| crystal | space group | case | theory | lowest plasma energy Ep over electric-field directions [eV] | Ep,mid/Ep,max of the three principal plasma energies | optical transmission window width above the lowest-energy plasmon [eV] | optical reflectivity at a wavelength of 633 nm [%] | plasmonic quality factor −ε1/ε2 at 633 nm | L* colour parameter |
|---|---|---|---|---|---|---|---|---|---|
| Sc2HfSe4 | P2_1/m | wavelength: 633, thickness: 200 | r²SCAN+rVV10 | 1.76 | 0.79 | 0.00 | 21 | 0.00 | 55 |